monoclinic (P21/c) HfO2 with N on 3.12% of the anion sites and F on 3.12% of the anion sites, stress-free, Hf32O60N2F2 cell
functional: DFT (PBEsol)
remark: not checked against measurements
E − E_Pca2_1: -67.2 meV per formula unit

gaseous YH(NMe2)2, name: bis(dimethylamido)hydridoyttrium
functional: binary-encounter-Bethe (BEB) theory on G0W0 levels//ωB97X-D3(BJ)
remark: not checked against measurements
total electron-impact ionization cross section at 70 eV: 23.5 Å²
total electron-impact ionization cross section at 100 eV: 22.6 Å²
total electron-impact ionization cross section at 200 eV: 17.6 Å²
total electron-impact ionization cross section at 500 eV: 10.2 Å²
total electron-impact ionization cross section at 1000 eV: 6.17 Å²

wurtzite ZnO [P63mc], In on Zn's site next to a vacancy of O, net spin 1 μB at charge +2 and 0 μB at charge +1
functional: DD-r²SCAN
remark: one charge is never the lowest (negative U); the pair isn't bound at some charges; such barriers missed their lab check, and real ones can be far lower
classical thermal barrier for electron capture from the 1D configuration-coordinate model, starting charge state +2: 0.60 eV
electron capture barrier from Marcus theory (initial charge state +2): 0.45 eV
Marcus hole-capture barrier, q = +1: 0.00 eV

amorphous Ga2O3, O atom (bonded to 3 Ga; 3.36 Å from the defect) at interstitial H (charge -1; as a hydroxyl; nearest metals Ga at 2.4 Å, Ga at 2.6 Å, Ga at 3.0 Å, Ga at 3.4 Å and Ga at 3.4 Å)
functional: LAK on r²SCAN geometries
remark: such values missed their lab check; a learned potential made the glass; metals trap two of the electrons; includes a lasting rearrangement of the glass
C_Q (e²qQ/h) of ¹⁷O: 4.61 MHz

4H-silicon carbide, defect pair of antisite Si on the C sublattice and antisite Si on the C sublattice, 4H polytype, charge +2, Cs symmetry
functional: RPBE at r²SCAN's lattice
average Si–Si bond length over 3 bonds to the defect Si: 2.188 Å

cyclo[CH(O)CH2CH2CHCHCH2CH2CH] adsorbed on Ir(100)
functional: rev-vdW-DF2
remark: some starts fell apart, so it may be short-lived
net atoms-in-molecules (AIM) charge of the adsorbate: -0.62 e
ΔΦ (after minus before adsorption) at one adsorbate per 1.19 nm²: -1.32 eV
highest adsorbate normal-mode frequency (harmonic approximation): 2983 1/cm

P replacing Si at a Si dangling bond with two C and one N back bonds near the 4H-SiC(112̄0)/nitrided SiO₂ interface, 0.7 Å into the 4H-SiC from interface 1
functional: r2SCAN meta-GGA
remark: one site in one model; shallow levels aren't counted
lowest-formation-energy charge state with the Fermi level at the valence band edge of 4H-SiC: 1 e
thermodynamically stable charge state with the Fermi level at the 4H-SiC CBM: 0.00 e

a-Al₂O₃-coated a-InGaZnO₄, O vacancy with 2 N in place of 2 O beside it (charge +2; 0.8 Å into the amorphous InGaZnO4 from the interface; nearest its centre are N at 1.4 Å, In at 1.6 Å and O at 1.8 Å) in a stack
functional: PBEsol on HSE06 geometries
remark: atoms' shifts narrowly missed their lab check; one small model of the interface; includes a wider rearrangement of the stack
defect-induced initial-state ΔEB(O 1s) for one atom at a distance of 4.3 Å from the defect center: 0.11 eV